Calculated properties

Calculations on Cd4Se3O (P-43m, #215) with DFT-PBEsol yield an atomic volume of 24.7 A^3/atom.